Simulation summary

[transition-state theory on r²SCAN+rVV10] SiOCH, modeled as methylated amorphous SiO2 with 2.8 Si-CH3 and 1.4 OH per nm², reaction aniline → NHPh* + H* (by N-H scission, opening one of the surface's Si-O bonds), cell footprint 1.45 nm², gas pressure set to 10 Pa (remark: this method missed its lab check on sticking probabilities; one patch of a glass that a learned potential made; the product can fall back, so it assumes a further step that takes 1 s; the slab may have a lower form): log10 of the net rate per site in s⁻¹ at 150 °C, ignoring competing reactions = -8.3, log10 of the net rate per site in s⁻¹ at 250 °C, ignoring competing reactions = -9.1, log10 of the net rate per site in s⁻¹ at 350 °C, ignoring competing reactions = -9.8, log10 of the net rate per site in s⁻¹ at 450 °C, ignoring competing reactions = -10.3
[transition-state theory on r²SCAN+rVV10] amorphous Si3N4 with surface densities of 4.3 NH2 and 4.3 NH per nm², reaction N-H* + MoCl5 → N-MoCl4* + HCl at a full inhibitor layer of butanoic acid (bound by nPrCOOH + NH2* → C4H7O2* + NH3; 4.3 per nm²), less one molecule per cell,, cell footprint 1.16 nm², gas pressure set to 10 Pa (remark: not checked against measurements; from a constrained structure, not a true saddle; its edge-sharing tetrahedra may be unusually reactive; one patch of a glass that a learned potential made; the separated products may be too high; the slab has a lower form; the true top may be higher; with estimated vibrations): log10 of the net rate per site in s⁻¹ at 250 °C, ignoring competing reactions = -5.8, log10 of the net rate per site in s⁻¹ at 400 °C, ignoring competing reactions = -4.7, log10 of the net rate per site in s⁻¹ at 550 °C, ignoring competing reactions = -4.2